Computed values

α-cristobalite SiO2(101) with 4.9 single silanols per nm², band of the Si-O stretch of OH bonded to Si (mixed with the motion of the slab's own bonds; 3 modes per cell) at the reacting site after the step O-H* + SiMe3(NMe2) → O-SiMe3* + HNMe2, 1.6 nm² cell by r2SCAN+rVV10 (remark: such values missed their lab check in r2SCAN+rVV10; the product may have lower forms) → intensity-weighted centroid of the harmonic frequencies 967 cm^-1, harmonic frequency of the deuterated isotopologue (D replacing H) 940 cm^-1